DFT results

Task: estimate the HSE06 hybrid DFT result for cobalt replacing lanthanum in A-type La2O3 (charge +2, spin 3, about Cs symmetry) (remark: a lower, rearranged state exists).
Answer: total spin population on the Co atoms 3.24 electrons, total spin population on the La atoms 0.01 electrons and total spin population on the O atoms 2.75 electrons